* orthorhombic Fe2Co3Ni3 (space group Pmmm): r²SCAN (remark: doubtful: it includes the strain energy of another functional's geometry) formation energy -0.1 eV per atom
* trigonal La2O2Se (space group P-3m1), +2% strain along the [0001] axis, no transverse cell relaxation: PBE directionally averaged hole effective mass (harmonic mean) 0.936 m₀